{"formula": "aqueous-phase reaction between S(O)₂(OH)(OOH) and SiH(OH)₃ forming H₂SO₄ and Si(OH)₄", "case": "1 M undissociated species in pure water, implicit solvent only", "xc": "ωB97M-V/C-PCM//B3LYP-D4", "remark": "checked against only a few measurements", "reaction Gibbs energy ΔrG at 25 °C [kJ mol⁻¹]": -464.5}
{"formula": "MgAl₂O₄ spinel", "case": "Ru_{Mg} center, using elemental reference phases for the atomic chemical potentials", "xc": "rev-vdW-DF2 with HSE06 band edges", "remark": "not checked against measurements", "formation energy (EF = Eg/2) [eV]": 8.34, "q minimizing the formation energy E_f(q) at EF = Eg/2 above the VBM [e]": 0.00}
{"formula": "the aqueous equilibrium [Ge(H2O)4]²⁺ + H2PO4⁻ ⇌ [Ge(H2PO4)(H2O)2]⁺ + 2 H2O", "case": "ligand, in any protonation state: phosphate", "xc": "ωB97M-V/SMD//B3LYP-D4 with 12 explicit outer waters", "remark": "this method missed its lab check; the method's mean absolute error on like measurements is 2.5 log units", "log10 of the complex formation constant at 25 °C": 3.9, "ΔG°_rxn(25 °C) [kJ mol⁻¹]": -22.2}
{"formula": "clean, distorted cubic TaN(100) surface", "case": "surface Ta atom (bonded to 5 N, and to Cl of the adsorbate; 0.7 Å below the adsorbate-free surface's top heavy atom; one of 2 alike) beside intact adsorbed ZrCl4, adsorbed at a surface density of 0.65 × 10¹⁴ per cm²", "xc": "RPBE ΔSCF on r²SCAN+rVV10 geometries", "remark": "its lab check passed, but had no case like this; the thin slab distorts; the surface is metastable, as it has a lower form; the slab is probably too thin, so it may be 0.4 eV off; its calibration, in a metal, may not carry over", "BE(Ta 4f7/2) relative to the Fermi edge with single-line experimental calibration [eV]": 23.94}